V_N–F complex near the SiO2/polar GaN interface, 1.3 Å into the GaN from interface 1, the Ga face, (0001), of GaN against SiO2 by DFT-r2SCAN (remark: one site in one model; the defect moves or rebonds away from this site; includes a wider rearrangement of the stack; a lower state of another sort isn't counted; its rebonding leaves an atom further out short of a bond; not checked against measurements) → EB for F relative to F_i 4.9 Å into GaN (EF at GaN VBM, EB > 0 bound) 3.55 eV